Relaxed structures from a DFT study of these cases:
- an In vacancy with added 3 H near the interface of amorphous HfO2 on amorphous In2O3
- an In vacancy near the interface of amorphous HfO2 on amorphous In2O3

They can include metastable forms and reference structures, such as a clean host or a free molecule. Learned potentials proposed many of the starting structures, and made any amorphous part.

A periodic cell (H3Hf40In51O158), relaxed in r2SCAN:
252
Lattice="11 0 0 0 11 0 0 0 26.2338" pbc="T T T"
O 10.884 9.5 0.011
Hf 7.715 8.155 0.212
O 5.841 9.485 0.245
Hf 5.535 5.513 0.312
O 9.523 7.164 0.268
O 10.988 4.581 0.394
O 3.859 6.489 0.548
In 9.842 0.245 0.632
O 1.069 0.848 0.563
In 1.786 5.717 0.602
O 7.738 0.87 0.74
O 2.717 3.695 0.992
O 2.794 9.689 1.115
In 5.734 0.36 1.383
In 0.758 2.924 1.408
In 4.333 8.323 1.444
O 3.782 1.286 1.589
O 6.473 7.234 1.657
O 8.657 9.341 1.675
O 9.9 2 1.887
In 10.701 8.345 1.907
In 7.928 2.889 2.034
O 5.574 4.632 2.087
O 1.484 7.271 2.096
In 2.12 0.165 2.448
O 6.102 2.037 2.63
In 4.188 3.088 2.686
O 1 4.774 2.886
O 8.269 4.77 2.964
O 0.186 10.209 3.056
O 5.616 10.171 3.206
O 1.361 1.969 3.284
In 7.471 9.173 3.34
In 6.518 5.944 3.435
O 4.234 7.526 3.418
In 10.144 5.365 3.622
In 2.352 6.461 3.792
O 10.02 7.491 3.771
In 10.275 1.448 3.912
O 8.241 2.032 4.09
O 3.49 4.526 4.165
O 7.147 7.576 4.53
O 2.654 10.567 4.497
In 6.328 0.956 4.561
O 4.329 2.003 4.629
In 1.57 3.617 4.649
O 10.425 3.444 4.772
In 4.217 9.06 4.877
O 7.899 10.45 4.917
In 0.766 9.597 5.025
O 2.222 8.06 5.305
O 6.408 4.995 5.382
In 8.293 3.58 5.545
O 1.264 5.599 5.555
O 10.705 0.487 5.687
O 9.201 5.508 5.665
In 8.942 7.541 5.689
In 4.784 3.71 5.801
In 3.187 0.872 6.13
O 5.068 10.687 6.145
O 6.67 2.386 6.211
O 1.822 2.571 6.438
O 10.355 8.917 6.484
O 4.615 7.932 6.674
In 8.978 10.58 6.662
In 10.748 4.947 6.995
In 2.609 6.723 6.984
In 6.019 6.334 7.086
O 4.171 5.204 7.213
O 7.53 7.907 7.228
O 4.197 2.338 7.446
O 9.606 3.138 7.433
In 0.314 1.616 7.531
O 1.868 10.896 7.616
In 5.998 1.388 7.889
In 5.692 9.364 7.929
O 7.377 10.772 8.034
O 1.552 5.035 8.132
O 10.109 6.505 8.251
O 10.105 0.161 8.385
In 2.939 3.6 8.52
O 7.272 5.19 8.551
O 1.768 7.699 8.627
In 0.399 9.297 8.575
O 4.705 10.988 9.016
In 8.299 7.191 9.077
O 5.867 7.61 9.118
O 1.481 2.17 9.363
In 8.654 3.546 9.362
In 2.674 0.367 9.614
O 6.613 2.474 9.573
O 9.591 8.918 9.645
In 0.66 6.059 9.72
O 10.419 4.386 10
H 2.982 7.421 10.037
H 5.509 7.488 10.016
In 8.654 10.888 9.988
O 4.014 4.147 10.161
In 5.999 4.581 10.15
O 1.374 9.985 10.427
O 9.304 1.896 10.656
In 5.596 0.974 10.891
O 6.809 10.296 10.859
O 3.26 7.356 10.975
In 0.323 2.876 11.103
O 8.036 7.298 11.092
O 7.77 4.377 11.324
O 3.596 1.157 11.351
O 0.397 7.173 11.444
O 1.612 4.75 11.548
O 5.577 6.002 11.617
In 9.667 8.327 11.786
In 3.616 5.372 11.934
In 1.911 8.645 11.917
O 9.134 10.351 12.036
H 5.623 8.658 12.263
In 8.268 2.742 12.477
O 6.672 1.397 12.597
In 7.417 6.132 12.656
O 0.94 1.592 12.767
O 10.227 3.695 12.9
In 0.096 5.561 12.911
In 3.013 2.233 13.065
O 4.455 3.681 13.129
In 7.242 10.426 13.098
O 5.947 8.724 13.174
O 0.271 9.064 13.313
O 9.405 6.889 13.432
O 3.213 8.976 13.509
In 10.42 10.961 13.487
O 9.245 1.612 14.034
O 3.83 6.1 14.07
O 1.623 3.906 14.231
O 7.232 3.6 14.287
O 6.453 6.174 14.532
O 3.647 0.961 14.587
Hf 0.136 2.661 14.608
O 8.832 9.439 14.604
O 0.705 6.395 14.742
Hf 4.569 8.007 14.739
Hf 5.38 4.315 14.807
In 2.271 10.361 14.781
O 6.899 0.358 15.133
Hf 10.417 8.021 15.113
O 0.551 0.544 15.176
Hf 2.387 5.493 15.485
Hf 7.939 2.205 15.634
O 9.706 3.632 15.686
O 1.218 8.795 15.711
O 6.267 8.488 15.778
O 3.595 3.875 15.935
O 3.877 9.706 16.068
Hf 4.933 0.609 16.181
O 9.161 6.511 16.229
O 5.891 2.58 16.277
O 3.393 7.155 16.314
Hf 8.069 10.054 16.45
Hf 7.141 6.843 16.462
O 9.158 0.803 16.588
O 0.909 2.47 16.613
O 5.73 5.337 16.71
O 10.003 9.257 16.862
Hf 9.387 4.735 17.299
Hf 0.118 0.788 17.399
O 1.746 5.072 17.369
Hf 2.301 8.513 17.371
O 8.05 3.214 17.502
O 6.257 10.72 17.473
O 3.655 1.152 17.61
Hf 2.583 3.14 17.647
O 7.792 8.357 17.766
O 1.499 10.39 17.881
Hf 6.251 3.969 18.015
O 0.683 7.485 18.129
O 7.649 5.612 18.261
O 4.41 3.423 18.563
O 10.614 4.459 18.792
Hf 9.938 8.613 18.815
O 8.506 10.357 18.804
O 10.09 1.562 19.036
O 1.509 1.672 18.953
Hf 6.585 9.667 19.113
O 3.183 9.037 19.192
Hf 2.932 0.147 19.364
Hf 1.219 5.829 19.364
O 5.835 7.835 19.384
O 2.139 3.895 19.634
O 3.16 6.27 19.575
O 9.069 7.187 19.894
O 4.972 10.715 19.903
Hf 0.247 2.929 20.131
O 6.136 4.461 20.092
Hf 7.148 6.397 20.218
O 10.515 9.896 20.249
Hf 8.955 0.586 20.416
Hf 4.098 3.658 20.53
Hf 4.035 7.669 20.521
O 7.215 1.786 20.583
O 0.516 7.417 20.65
O 3.674 1.692 20.783
O 7.2 10.229 21.046
O 0.297 4.908 21.187
O 1.944 10.738 21.208
O 9.592 2.478 21.337
O 8.438 5.125 21.29
Hf 5.634 0.763 21.528
O 5.488 6.645 21.526
Hf 0.859 9.091 21.734
Hf 7.46 3.474 21.825
Hf 9.91 6.523 21.837
O 1.102 2.461 21.989
O 3.207 4.716 21.983
O 7.812 7.585 21.985
O 5.383 2.837 22.148
O 2.792 8.047 22.058
O 9.336 0.111 22.365
O 10.021 8.517 22.64
O 4.269 10.913 22.724
Hf 2.486 1.054 22.815
Hf 8.054 9.549 22.876
Hf 1.326 4.439 23.022
O 6.476 4.766 23.204
O 0.64 6.446 23.223
Hf 10.244 1.772 23.278
Hf 6.521 6.785 23.389
O 6.796 0.303 23.507
O 8.221 2.754 23.502
Hf 4.452 4.392 23.617
O 6.172 8.816 23.638
O 0.827 0.582 23.814
O 3.004 2.814 23.814
O 1.165 9.024 23.824
O 9.19 6.278 23.892
O 10.759 3.643 23.998
O 4.594 6.421 24.01
Hf 2.639 7.301 24.023
O 2.511 5.224 24.502
Hf 5.043 10.296 24.533
Hf 10.478 7.866 24.687
O 8.588 9.012 24.797
O 3.152 0.425 24.863
O 3.536 8.91 24.913
O 9.376 1.103 25.013
Hf 7.45 1.755 25.097
In 9.401 4.738 25.314
O 6.903 6.551 25.44
O 4.976 3.888 25.518
O 5.496 1.132 25.572
O 1.283 7.368 25.612
Hf 1.793 10.086 25.556
In 3.543 2.243 25.874
O 7.858 3.572 26.167

A periodic cell (H3Hf40In51O158), relaxed in r2SCAN:
252
Lattice="11 0 0 0 11 0 0 0 26.2338" pbc="T T T"
O 10.88 9.502 0.005
Hf 7.709 8.149 0.22
O 5.832 9.491 0.246
Hf 5.525 5.529 0.32
O 9.518 7.173 0.278
O 10.973 4.576 0.384
O 3.844 6.499 0.539
O 1.05 0.859 0.562
In 1.773 5.711 0.612
In 9.832 0.242 0.655
O 7.728 0.866 0.743
O 2.7 3.7 0.992
O 2.786 9.707 1.111
In 5.718 0.37 1.382
In 0.737 2.923 1.405
In 4.315 8.33 1.449
O 3.768 1.301 1.591
O 6.443 7.233 1.637
O 8.648 9.349 1.671
O 9.872 2.012 1.905
In 10.698 8.345 1.904
In 7.905 2.925 2.04
O 5.558 4.647 2.096
O 1.494 7.286 2.08
In 2.102 0.18 2.45
O 6.088 2.047 2.626
In 4.175 3.107 2.686
O 0.974 4.789 2.875
O 8.234 4.823 2.927
O 0.172 10.216 3.03
O 5.589 10.194 3.211
O 1.334 1.983 3.286
In 7.459 9.226 3.336
O 4.241 7.542 3.429
In 6.47 5.979 3.457
In 10.111 5.377 3.598
In 2.344 6.487 3.786
O 10.041 7.505 3.779
In 10.239 1.502 3.939
O 8.209 2.12 4.112
O 3.481 4.554 4.156
O 7.152 7.617 4.498
O 2.63 10.598 4.503
In 6.299 0.997 4.57
O 4.311 2.044 4.638
In 1.568 3.64 4.634
O 10.426 3.481 4.809
In 4.202 9.096 4.892
O 7.891 10.53 4.885
In 0.727 9.608 4.999
O 2.191 8.092 5.264
O 6.37 5.051 5.431
O 1.273 5.624 5.548
In 8.24 3.624 5.594
O 9.171 5.521 5.627
O 10.669 0.506 5.687
In 8.916 7.546 5.689
In 4.763 3.739 5.826
In 3.165 0.899 6.134
O 6.639 2.406 6.247
O 5.051 10.736 6.171
O 1.809 2.606 6.434
O 10.315 8.947 6.464
O 4.539 7.96 6.679
In 8.925 10.582 6.659
In 10.739 4.966 6.929
In 2.58 6.775 6.968
O 4.102 5.205 7.232
In 5.941 6.369 7.198
O 7.514 7.932 7.199
In 0.289 1.644 7.514
O 4.169 2.349 7.486
O 9.622 3.17 7.462
O 1.835 10.954 7.628
In 5.946 1.329 7.88
O 1.488 5.057 8.145
In 5.665 9.282 8.062
O 7.345 10.741 8.059
O 9.967 6.442 8.226
O 10.061 0.193 8.38
In 2.902 3.647 8.516
O 1.605 7.755 8.504
In 0.352 9.385 8.542
O 7.27 5.101 8.58
In 8.183 7.218 9.087
O 5.816 7.484 9.132
O 4.665 10.949 9.059
O 1.447 2.211 9.364
In 8.716 3.613 9.38
In 2.647 0.417 9.62
O 6.593 2.377 9.595
In 0.575 6.18 9.629
O 9.568 8.912 9.645
In 8.621 10.895 9.984
In 5.989 4.419 10.108
O 3.999 4.17 10.174
O 10.393 4.505 10.182
H 3.817 7.431 10.285
O 1.365 10.004 10.42
O 9.311 1.925 10.648
In 5.575 0.913 10.918
H 5.682 6.811 10.857
O 3.15 7.179 10.943
O 6.8 10.243 10.873
In 0.334 2.893 11.122
O 8.063 7.252 11.127
O 3.578 1.199 11.362
O 7.676 4.329 11.39
O 0.434 7.147 11.442
O 5.615 6.08 11.522
O 1.651 4.612 11.667
In 9.694 8.322 11.768
In 1.931 8.631 11.851
In 3.595 5.327 11.959
O 9.143 10.35 12.026
H 5.637 8.744 12.248
In 8.282 2.683 12.488
O 6.68 1.349 12.605
In 7.548 6.054 12.694
O 0.933 1.57 12.768
In 0.119 5.529 12.883
O 10.215 3.677 12.955
In 3.01 2.286 13.08
O 4.532 3.704 13.091
In 7.28 10.396 13.129
O 5.939 8.73 13.168
O 0.28 9.045 13.286
O 9.457 6.866 13.427
O 3.215 8.99 13.447
In 10.482 10.965 13.428
O 9.257 1.56 14.047
O 3.832 6.108 14.033
O 7.268 3.543 14.3
O 1.674 3.829 14.265
O 6.496 6.098 14.484
O 3.667 0.975 14.574
Hf 0.143 2.631 14.625
O 8.833 9.384 14.61
O 0.731 6.353 14.733
Hf 4.552 8.013 14.714
In 2.285 10.366 14.743
Hf 5.43 4.261 14.822
O 6.922 0.329 15.145
Hf 10.444 7.999 15.104
O 0.562 0.52 15.176
Hf 2.415 5.467 15.48
Hf 7.966 2.165 15.659
O 9.716 3.587 15.715
O 6.253 8.433 15.744
O 1.244 8.785 15.682
O 3.635 3.853 15.929
O 3.886 9.694 16.023
Hf 4.947 0.59 16.172
O 9.175 6.477 16.215
O 5.914 2.553 16.282
O 3.407 7.137 16.297
Hf 7.157 6.821 16.444
Hf 8.094 10.02 16.453
O 9.179 0.766 16.607
O 0.927 2.443 16.625
O 5.758 5.312 16.691
O 10.023 9.214 16.867
Hf 9.392 4.715 17.308
Hf 0.137 0.765 17.408
O 1.777 5.046 17.361
Hf 2.312 8.497 17.354
O 8.06 3.186 17.527
O 6.263 10.682 17.465
O 3.671 1.123 17.605
Hf 2.603 3.113 17.646
O 7.784 8.331 17.741
O 1.51 10.362 17.885
Hf 6.267 3.954 18.023
O 0.71 7.457 18.108
O 7.656 5.598 18.26
O 4.429 3.398 18.563
O 10.634 4.444 18.784
Hf 9.977 8.591 18.832
O 8.524 10.319 18.808
O 10.105 1.543 19.038
O 1.528 1.647 18.958
Hf 6.597 9.644 19.111
O 3.206 9.016 19.172
Hf 2.949 0.124 19.368
Hf 1.238 5.809 19.356
O 5.845 7.817 19.386
O 2.154 3.874 19.628
O 3.176 6.251 19.576
O 9.064 7.185 19.892
O 4.986 10.694 19.907
Hf 0.261 2.911 20.131
O 6.146 4.449 20.094
Hf 7.152 6.383 20.226
O 10.534 9.893 20.253
Hf 8.965 0.568 20.418
Hf 4.112 3.639 20.533
Hf 4.042 7.656 20.52
O 7.226 1.774 20.584
O 0.507 7.418 20.618
O 3.687 1.674 20.782
O 7.212 10.216 21.044
O 0.312 4.898 21.174
O 1.96 10.716 21.209
O 9.604 2.462 21.337
O 8.452 5.11 21.286
Hf 5.647 0.747 21.533
O 5.49 6.634 21.526
Hf 0.869 9.076 21.738
Hf 7.47 3.462 21.828
Hf 9.917 6.513 21.835
O 1.115 2.447 21.983
O 3.219 4.701 21.977
O 7.814 7.568 21.989
O 5.395 2.823 22.148
O 2.792 8.033 22.053
O 9.34 0.099 22.368
O 10.023 8.505 22.636
O 4.274 10.906 22.726
Hf 2.497 1.046 22.814
Hf 8.055 9.539 22.878
Hf 1.336 4.431 23.013
O 6.481 4.761 23.198
O 0.653 6.442 23.197
Hf 10.249 1.758 23.284
Hf 6.518 6.781 23.394
O 6.8 0.295 23.505
O 8.232 2.748 23.508
Hf 4.458 4.386 23.619
O 6.166 8.812 23.631
O 0.836 0.57 23.813
O 3.01 2.809 23.81
O 1.163 9.015 23.827
O 9.206 6.268 23.893
O 10.769 3.633 23.988
O 4.593 6.417 24.01
Hf 2.635 7.293 24.027
O 2.514 5.216 24.492
Hf 5.041 10.29 24.54
Hf 10.472 7.863 24.692
O 8.579 8.998 24.795
O 3.153 0.428 24.864
O 3.526 8.91 24.913
O 9.382 1.094 25.021
Hf 7.452 1.745 25.104
In 9.395 4.715 25.297
O 6.907 6.543 25.436
O 4.971 3.896 25.525
O 5.493 1.135 25.567
O 1.268 7.344 25.604
Hf 1.785 10.097 25.551
In 3.539 2.25 25.876
O 7.853 3.562 26.162

A periodic cell (H3Hf40In51O158), relaxed in r2SCAN:
252
Lattice="11 0 0 0 11 0 0 0 26.2338" pbc="T T T"
O 10.886 9.505 0.013
Hf 7.721 8.154 0.22
Hf 5.555 5.503 0.328
O 9.527 7.17 0.276
O 5.841 9.482 0.253
O 10.992 4.586 0.39
In 9.844 0.25 0.642
O 1.071 0.857 0.565
In 1.793 5.719 0.6
O 3.876 6.479 0.55
O 7.74 0.871 0.742
O 2.721 3.699 0.997
O 2.794 9.697 1.116
In 5.739 0.361 1.389
In 0.759 2.933 1.409
In 4.328 8.323 1.429
O 3.788 1.292 1.594
O 6.5 7.229 1.669
O 8.659 9.352 1.677
O 9.899 2.014 1.889
In 10.705 8.351 1.91
In 7.931 2.91 2.049
O 5.595 4.633 2.106
O 1.491 7.28 2.088
In 2.12 0.176 2.449
O 6.111 2.038 2.632
In 4.197 3.093 2.69
O 1.001 4.789 2.889
O 8.27 4.778 3.016
O 0.185 10.223 3.052
O 5.622 10.177 3.214
O 1.364 1.985 3.285
In 7.485 9.184 3.348
O 4.255 7.527 3.404
In 6.512 5.97 3.46
In 10.154 5.394 3.645
In 2.366 6.472 3.783
O 10.004 7.514 3.776
In 10.284 1.474 3.917
O 8.251 2.05 4.099
O 3.504 4.541 4.162
O 2.654 10.592 4.497
In 6.335 0.974 4.568
O 4.343 2.022 4.633
In 1.582 3.634 4.649
O 7.142 7.607 4.567
O 10.434 3.469 4.786
In 4.225 9.084 4.851
O 7.894 10.469 4.923
In 0.761 9.608 5.019
O 2.224 8.082 5.263
O 6.418 5.029 5.409
In 8.304 3.616 5.541
O 1.289 5.613 5.556
O 10.713 0.511 5.69
O 9.222 5.537 5.7
In 8.921 7.562 5.722
In 4.797 3.737 5.803
In 3.195 0.89 6.134
O 6.691 2.411 6.214
O 5.066 10.7 6.151
O 1.831 2.592 6.438
O 10.319 8.954 6.47
O 4.621 7.944 6.63
In 8.975 10.631 6.659
In 10.794 4.959 7.009
In 2.642 6.762 6.966
In 6.006 6.367 7.127
O 4.191 5.218 7.235
O 7.508 7.908 7.331
O 4.216 2.363 7.431
In 0.325 1.639 7.537
O 9.626 3.171 7.456
O 1.87 10.933 7.622
In 6.016 1.425 7.897
In 5.665 9.391 7.936
O 7.374 10.793 8.037
O 1.604 5.044 8.136
O 10.215 6.537 8.239
O 10.104 0.188 8.391
In 2.968 3.601 8.533
O 1.726 7.765 8.509
O 7.275 5.266 8.595
In 0.396 9.331 8.554
O 4.707 0.051 9.018
In 8.454 7.148 9.072
O 5.402 7.688 9.172
O 1.486 2.186 9.372
In 8.686 3.59 9.388
In 2.672 0.376 9.627
O 6.644 2.518 9.574
In 0.837 6.119 9.732
O 9.604 8.942 9.654
O 10.44 4.476 10.027
H 5.895 7.686 10.011
In 8.641 10.915 9.985
O 4.044 4.044 10.209
In 5.997 4.613 10.165
H 3.724 7.346 10.32
O 1.396 9.965 10.429
O 9.309 1.928 10.666
In 5.586 1.028 10.894
O 2.997 7.06 10.905
O 6.789 10.334 10.86
O 7.9 7.39 11.029
In 0.322 2.904 11.099
O 7.772 4.429 11.346
O 3.585 1.119 11.385
O 0.335 7.168 11.441
O 1.595 4.697 11.591
O 5.522 6.004 11.646
In 9.613 8.338 11.773
In 1.901 8.587 11.881
In 3.601 5.255 11.992
O 9.116 10.363 12.034
H 5.623 8.707 12.273
In 8.262 2.779 12.496
O 6.67 1.435 12.597
In 7.366 6.191 12.647
O 0.912 1.579 12.757
O 10.215 3.686 12.922
In 0.035 5.56 12.875
In 2.986 2.19 13.09
In 7.233 10.462 13.102
O 4.462 3.607 13.161
O 5.959 8.738 13.18
O 0.266 9.056 13.304
O 9.342 6.896 13.387
O 3.212 8.89 13.475
In 10.437 10.969 13.454
O 9.228 1.597 14.035
O 3.827 6.026 14.095
O 1.635 3.852 14.248
O 7.229 3.622 14.318
O 6.394 6.208 14.537
O 3.635 0.904 14.585
Hf 0.127 2.638 14.617
O 8.826 9.422 14.607
O 0.673 6.368 14.708
Hf 4.586 7.945 14.736
In 2.265 10.297 14.745
Hf 5.359 4.307 14.828
O 6.89 0.346 15.131
Hf 10.404 8.021 15.104
O 0.557 0.517 15.168
Hf 2.351 5.464 15.484
Hf 7.929 2.195 15.639
O 9.705 3.613 15.697
O 1.209 8.759 15.707
O 6.257 8.476 15.794
O 3.587 3.862 15.957
O 3.863 9.668 16.059
Hf 4.92 0.58 16.182
O 9.15 6.496 16.212
O 5.882 2.558 16.285
O 3.379 7.123 16.304
Hf 8.068 10.04 16.448
Hf 7.139 6.835 16.474
O 9.152 0.79 16.589
O 0.904 2.444 16.621
O 5.733 5.321 16.722
O 10.004 9.246 16.863
Hf 9.384 4.723 17.302
Hf 0.112 0.764 17.399
O 1.718 5.05 17.367
Hf 2.308 8.498 17.365
O 8.048 3.2 17.508
O 6.251 10.701 17.472
O 3.648 1.13 17.611
Hf 2.577 3.12 17.654
O 7.797 8.345 17.768
O 1.493 10.367 17.887
Hf 6.249 3.95 18.024
O 0.683 7.471 18.129
O 7.652 5.599 18.267
O 4.408 3.4 18.57
O 10.604 4.447 18.801
Hf 9.945 8.603 18.819
O 8.505 10.347 18.808
O 10.089 1.548 19.038
O 1.508 1.653 18.962
Hf 6.585 9.657 19.116
O 3.189 9.023 19.187
Hf 2.929 0.132 19.368
Hf 1.212 5.818 19.366
O 5.835 7.824 19.381
O 2.135 3.884 19.636
O 3.155 6.259 19.569
O 9.067 7.182 19.899
O 4.972 10.706 19.906
Hf 0.244 2.916 20.133
O 6.134 4.452 20.097
Hf 7.149 6.388 20.222
O 10.515 9.89 20.253
Hf 8.954 0.577 20.42
Hf 4.097 3.647 20.536
Hf 4.033 7.655 20.517
O 7.214 1.781 20.588
O 0.511 7.411 20.648
O 3.673 1.681 20.79
O 7.199 10.223 21.051
O 0.296 4.901 21.19
O 1.945 10.728 21.213
O 9.591 2.47 21.341
O 8.436 5.119 21.296
Hf 5.634 0.756 21.531
O 5.488 6.639 21.524
Hf 0.858 9.084 21.736
Hf 7.458 3.469 21.832
Hf 9.909 6.518 21.842
O 1.102 2.454 21.993
O 3.207 4.712 21.985
O 7.811 7.579 21.991
O 2.791 8.041 22.054
O 5.383 2.832 22.153
O 9.337 0.105 22.37
O 10.02 8.511 22.643
O 4.27 10.908 22.729
Hf 2.488 1.05 22.818
Hf 8.055 9.545 22.881
Hf 1.328 4.436 23.023
O 6.473 4.765 23.209
O 0.644 6.444 23.221
Hf 10.245 1.766 23.282
Hf 6.514 6.785 23.391
O 6.799 0.302 23.515
O 8.224 2.758 23.512
Hf 4.45 4.392 23.623
O 6.172 8.816 23.641
O 0.83 0.579 23.821
O 3.004 2.813 23.818
O 1.166 9.023 23.825
O 9.196 6.274 23.899
O 10.762 3.638 24
O 4.587 6.424 23.998
Hf 2.639 7.301 24.02
O 2.511 5.223 24.505
Hf 5.045 10.296 24.539
Hf 10.479 7.865 24.692
O 8.591 9.01 24.8
O 3.155 0.425 24.866
O 3.536 8.908 24.918
O 9.379 1.106 25.02
Hf 7.451 1.755 25.105
In 9.404 4.729 25.311
O 6.898 6.557 25.443
O 4.979 3.89 25.524
O 5.497 1.131 25.578
O 1.286 7.368 25.612
Hf 1.792 10.09 25.556
In 3.543 2.243 25.88
O 7.853 3.582 26.18

A periodic cell (H3Hf40In51O158, charge +1, net moment 1 μB), relaxed in r2SCAN:
252
Lattice="11 0 0 0 11 0 0 0 26.2338" pbc="T T T"
O 10.877 9.503 0.011
Hf 7.714 8.15 0.218
Hf 5.539 5.502 0.308
O 9.52 7.169 0.277
O 5.829 9.482 0.259
O 10.974 4.582 0.404
O 3.857 6.472 0.542
In 9.833 0.244 0.632
O 1.065 0.852 0.561
In 1.78 5.711 0.598
O 7.731 0.873 0.743
O 2.714 3.692 0.992
O 2.78 9.694 1.112
In 5.729 0.357 1.388
In 0.756 2.919 1.396
In 4.307 8.314 1.411
O 3.783 1.287 1.592
O 6.481 7.223 1.655
O 8.651 9.348 1.681
O 9.9 2.001 1.886
In 10.704 8.352 1.901
In 7.928 2.881 2.028
O 5.58 4.625 2.085
O 1.485 7.276 2.089
In 2.119 0.172 2.443
O 6.103 2.037 2.634
In 4.191 3.089 2.685
O 1.005 4.783 2.888
O 8.264 4.741 3.014
O 0.186 10.218 3.062
O 5.621 10.19 3.24
O 1.364 1.976 3.283
In 7.47 9.177 3.346
In 6.515 5.947 3.425
O 4.235 7.535 3.397
In 10.148 5.375 3.609
In 2.359 6.47 3.781
O 10.018 7.5 3.765
In 10.288 1.451 3.909
O 8.252 2.013 4.089
O 3.5 4.529 4.166
O 7.139 7.575 4.533
O 2.664 10.581 4.5
In 6.343 0.965 4.559
O 4.344 2.006 4.638
In 1.577 3.627 4.641
O 10.431 3.453 4.783
In 4.222 9.075 4.849
In 0.774 9.607 5.022
O 7.884 10.431 4.955
O 2.229 8.072 5.295
O 6.409 4.998 5.376
In 8.297 3.6 5.504
O 1.281 5.612 5.554
O 10.711 0.497 5.691
O 9.203 5.528 5.663
In 8.946 7.562 5.674
In 4.789 3.716 5.803
In 3.192 0.886 6.129
O 6.696 2.394 6.215
O 5.074 10.701 6.18
O 1.841 2.591 6.436
O 10.364 8.928 6.49
O 4.621 7.936 6.648
In 8.983 10.591 6.675
In 10.757 4.971 6.973
In 6.039 6.354 7.045
In 2.623 6.736 6.971
O 4.191 5.218 7.225
O 7.533 7.931 7.218
O 9.626 3.167 7.45
In 0.318 1.645 7.513
O 4.213 2.342 7.454
O 1.877 10.909 7.619
In 6.017 1.391 7.881
In 5.679 9.383 7.883
O 1.556 5.046 8.13
O 7.393 10.773 8.101
O 10.111 6.52 8.254
O 10.125 0.184 8.38
In 2.954 3.619 8.51
O 7.286 5.23 8.543
O 1.785 7.718 8.619
In 0.409 9.31 8.554
O 4.713 0.014 9.068
In 8.303 7.224 9.067
O 5.887 7.686 9.131
O 1.483 2.196 9.352
In 8.681 3.593 9.359
In 2.652 0.384 9.613
O 6.61 2.497 9.574
O 9.595 8.952 9.646
In 0.671 6.087 9.699
H 3.01 7.425 10.045
H 5.489 7.554 10.009
In 8.709 10.934 9.993
O 10.422 4.437 10.059
In 6.008 4.625 10.117
O 4.04 4.115 10.169
O 1.351 10.004 10.431
O 9.332 1.914 10.65
In 5.476 1.144 10.863
O 3.286 7.369 10.984
O 6.786 10.488 10.952
In 0.366 2.909 11.094
O 8.017 7.364 11.087
O 7.772 4.371 11.311
O 3.517 1.2 11.387
O 0.429 7.18 11.431
O 1.65 4.746 11.569
O 5.594 6.017 11.605
In 9.699 8.324 11.777
In 3.648 5.37 11.94
In 1.923 8.661 11.907
O 9.093 10.33 12.049
H 5.576 8.595 12.284
O 6.774 1.243 12.477
In 8.326 2.743 12.461
In 7.446 6.139 12.626
O 0.917 1.594 12.749
O 10.245 3.701 12.907
In 0.118 5.566 12.897
In 2.968 2.283 13.131
O 4.479 3.665 13.108
O 5.932 8.655 13.182
In 7.279 10.3 13.235
O 0.261 9.081 13.299
In 10.49 0.009 13.376
O 9.44 6.887 13.408
O 3.197 9.018 13.504
O 9.252 1.584 14.02
O 3.906 6.088 14.107
O 7.164 3.402 14.194
O 1.64 3.86 14.232
O 6.654 5.997 14.539
O 3.649 0.965 14.594
Hf 0.111 2.658 14.628
O 8.778 9.354 14.639
O 0.741 6.387 14.723
Hf 5.403 4.282 14.802
Hf 4.492 8.043 14.783
In 2.251 10.38 14.803
O 6.892 0.337 15.122
Hf 10.422 8.007 15.117
O 0.533 0.549 15.16
Hf 2.407 5.473 15.496
Hf 7.942 2.183 15.647
O 9.658 3.629 15.664
O 1.214 8.791 15.706
O 6.212 8.412 15.759
O 3.602 3.848 15.925
O 3.859 9.709 16.075
Hf 4.919 0.616 16.199
O 9.209 6.51 16.245
O 5.897 2.568 16.288
O 3.354 7.153 16.326
Hf 7.156 6.811 16.434
Hf 8.08 10.043 16.479
O 9.152 0.793 16.59
O 0.876 2.47 16.623
O 5.716 5.334 16.697
O 10.019 9.279 16.872
Hf 9.386 4.729 17.307
Hf 0.106 0.773 17.41
O 1.743 5.056 17.36
Hf 2.266 8.504 17.397
O 8.041 3.21 17.503
O 6.248 10.695 17.458
O 3.644 1.151 17.615
Hf 2.571 3.126 17.656
O 7.789 8.346 17.742
O 1.502 10.388 17.878
Hf 6.242 3.972 18.015
O 0.663 7.47 18.131
O 7.648 5.607 18.245
O 4.4 3.423 18.559
O 10.612 4.447 18.793
Hf 9.926 8.602 18.818
O 8.49 10.347 18.802
O 10.081 1.548 19.037
O 1.5 1.663 18.952
Hf 6.569 9.657 19.117
O 3.174 9.032 19.2
Hf 2.924 0.138 19.38
Hf 1.209 5.817 19.376
O 5.829 7.828 19.385
O 2.131 3.886 19.635
O 3.147 6.269 19.564
O 9.054 7.181 19.894
O 4.968 10.716 19.896
Hf 0.239 2.917 20.138
O 6.132 4.457 20.086
Hf 7.14 6.389 20.222
O 10.507 9.886 20.244
Hf 8.943 0.577 20.421
Hf 4.094 3.65 20.531
Hf 4.026 7.656 20.524
O 7.208 1.78 20.585
O 0.504 7.406 20.649
O 3.665 1.685 20.785
O 7.192 10.22 21.046
O 0.29 4.897 21.186
O 1.932 10.731 21.209
O 9.584 2.467 21.338
O 8.432 5.117 21.288
Hf 5.63 0.757 21.533
O 5.48 6.636 21.525
Hf 0.85 9.081 21.735
Hf 7.455 3.468 21.828
Hf 9.901 6.515 21.842
O 1.094 2.451 21.991
O 3.202 4.712 21.979
O 7.803 7.575 21.988
O 5.378 2.833 22.145
O 2.782 8.04 22.057
O 9.331 0.102 22.366
O 10.013 8.508 22.639
O 4.26 10.903 22.722
Hf 2.481 1.049 22.818
Hf 8.047 9.541 22.879
Hf 1.323 4.432 23.024
O 6.469 4.763 23.202
O 0.635 6.439 23.22
Hf 10.238 1.762 23.281
Hf 6.51 6.782 23.392
O 6.787 0.304 23.502
O 8.219 2.755 23.507
Hf 4.445 4.389 23.615
O 6.166 8.813 23.64
O 0.823 0.574 23.821
O 2.997 2.812 23.811
O 1.157 9.018 23.824
O 9.188 6.271 23.897
O 10.759 3.632 24.003
O 4.585 6.418 24.007
Hf 2.631 7.296 24.024
O 2.505 5.219 24.502
Hf 5.036 10.293 24.533
Hf 10.471 7.86 24.689
O 8.583 9.007 24.798
O 3.149 0.424 24.861
O 3.527 8.905 24.921
O 9.366 1.097 25.013
Hf 7.441 1.753 25.097
In 9.398 4.723 25.308
O 6.898 6.552 25.439
O 4.975 3.879 25.514
Hf 1.782 10.092 25.548
O 5.492 1.124 25.574
O 1.274 7.361 25.611
In 3.541 2.24 25.874
O 7.849 3.574 26.171
